Computed values

In-Ga-O in the amorphous phase (In:Ga at. ratio 1:2), O atom (bonded to 1 In and 2 Ga; 2.99 Å from the defect) at an O vacancy holding one H (charge +1; as H on metal; the missing O was bonded to 1 In and 2 Ga; nearest metals Ga at 1.7 Å, In at 2.0 Å, Ga at 2.6 Å, Ga at 3.3 Å and In at 3.4 Å)
functional: r2SCAN meta-GGA
remark: such values missed their lab check; a learned potential made the glass
C_Q (e²qQ/h) of ¹⁷O: 5.55 MHz
quadrupolar asymmetry parameter η_Q: 0.35

amorphous In-Ga-Zn-O (In:Ga:Zn = 1:2:1), O atom (bonded to 2 Ga and 1 Zn; 3.39 Å from the defect) at an O vacancy (charge +2; the missing O was bonded to 2 Ga and 1 Zn; nearest metals Ga at 2.5 Å, Zn at 2.7 Å, Ga at 2.7 Å, Ga at 2.9 Å and Ga at 3.1 Å)
functional: r2SCAN meta-GGA
remark: such values missed their lab check; a learned potential made the glass
C_Q (e²qQ/h) of ¹⁷O: 5.58 MHz
quadrupolar asymmetry parameter η_Q: 0.53